First-principles data

Task: estimate the MACE-MPA-0 (machine-learned potential) result for Ta7Pd6 in R-3m.
Answer: minimum optical phonon frequency ω_min at the Γ point (imaginary modes negative) 50.14 cm-1

Q: What does DFT-PBEsol give for Ru4 Sc3 Zr1 in C2/m?
A: The minimum optical phonon frequency ω_min at the Γ point (imaginary modes negative) is 95.04 cm-1.

Q: What does PET-MAD-S 1.6 (machine-learned potential) give for Al1 As4 Ga4 N1 in R3m?
A: The minimum optical phonon frequency ω_min at the Γ point (imaginary modes negative) is 46.25 cm-1.

Q: What does SevenNet-l3i5 (machine-learned potential) give for O2 Sc3 Sn1 in P6₃/mmc?
A: The minimum optical phonon frequency ω_min at the Γ point (imaginary modes negative) is 55.04 cm-1.